Formula; Space group; System; Functional; Result
Al4BNP4; R3m; -; MACE-MPA-0 (machine-learned potential); "G_VRH 41.78 GPa; Hill-averaged Young's modulus 110.1 GPa; c11 147.3 GPa; c12 65.26 GPa; c13 67.07 GPa; c33 228.4 GPa"
Mn2Co3Al; Cmmm; -; PET-OMat-S (machine-learned potential); "G_VRH 93.47 GPa; Hill-averaged Young's modulus 241.6 GPa; Voigt-Reuss-Hill Poisson ratio ν_VRH 0.292; longitudinal sound velocity v_l (polycrystalline) 6.491 km s⁻¹; transverse sound velocity v_t of the polycrystalline aggregate 3.518 km s⁻¹; Debye temperature (elastic) 517.9 K"
Li3La3Sb4; I-43d, #220; -; PET-OMat-S (machine-learned potential); "G_VRH 31.01 GPa; Hill-averaged Young's modulus 76.36 GPa; c11 87.32 GPa; c12 27.36 GPa; c44 31.72 GPa; Voigt-Reuss-Hill Poisson ratio ν_VRH 0.231"
NiHf3P; Cmcm, #63; -; PET-OMAD-S (machine-learned potential); "G_VRH 55.68 GPa; Hill-averaged Young's modulus 147.1 GPa; Voigt-Reuss-Hill Poisson ratio ν_VRH 0.321; longitudinal sound velocity v_l (polycrystalline) 4.292 km s⁻¹; transverse sound velocity v_t of the polycrystalline aggregate 2.206 km s⁻¹; Debye temperature (elastic) 279.9 K"
SnZn2Ni3; P-3m1, #164; -; PET-OMat-S (machine-learned potential); "G_VRH 27.05 GPa; Hill-averaged Young's modulus 76.08 GPa; c11 211.9 GPa; c12 106.9 GPa; c13 90.98 GPa; c33 218.4 GPa"
SnPb2S3; Pmmn, #59; -; SOGGA; "G_VRH 30.24 GPa; Hill-averaged Young's modulus 77.06 GPa; energy relative to the Immm phase 1.31 meV atom⁻¹; Voigt-Reuss-Hill Poisson ratio ν_VRH 0.274; longitudinal sound velocity v_l (polycrystalline) 3.704 km s⁻¹; transverse sound velocity v_t of the polycrystalline aggregate 2.066 km s⁻¹"
ScSiSe3; P-31m; on the lattice of ScSiTe3; PET-OMAD-S+D3(BJ) (machine-learned potential); "G_VRH 12.67 GPa; Hill-averaged Young's modulus 25.46 GPa; c11 67.61 GPa; c12 2.96 GPa; c13 -11.89 GPa; c33 14.67 GPa"
ZnCd2Sc; Fm-3m, #225; constrained to the ScAu2Zn lattice; PET-MAD-S 1.6 (machine-learned potential); "G_VRH 34.69 GPa; Hill-averaged Young's modulus 94.83 GPa; c11 140.9 GPa; c12 107.5 GPa; c44 56.28 GPa; Voigt-Reuss-Hill Poisson ratio ν_VRH 0.367"
KBi2; Fd-3m; -; MACE-MPA-0 (machine-learned potential); "G_VRH 8.27 GPa; Hill-averaged Young's modulus 22.41 GPa; c11 35.95 GPa; c12 20.68 GPa; c44 8.72 GPa; Voigt-Reuss-Hill Poisson ratio ν_VRH 0.355"
NbZr3C2N2; R-3m, #166; -; PET-MAD-S 1.6 (machine-learned potential); "G_VRH 156.7 GPa; Hill-averaged Young's modulus 383.3 GPa; c11 431.9 GPa; c12 114.7 GPa; c13 143.6 GPa; c33 406.7 GPa"
Co5RuMo2; Amm2, #38; -; MACE-MPA-0 (machine-learned potential); "G_VRH 118.0 GPa; Hill-averaged Young's modulus 302.1 GPa; Voigt-Reuss-Hill Poisson ratio ν_VRH 0.280; longitudinal sound velocity v_l (polycrystalline) 6.178 km s⁻¹; transverse sound velocity v_t of the polycrystalline aggregate 3.413 km s⁻¹; Debye temperature (elastic) 493.9 K"
Ru5Co4Nb; P4/mmm, #123; -; PET-OMat-S (machine-learned potential); "G_VRH 103.5 GPa; Hill-averaged Young's modulus 270.1 GPa; c11 385.9 GPa; c12 119.1 GPa; c13 184.3 GPa; c33 337.3 GPa"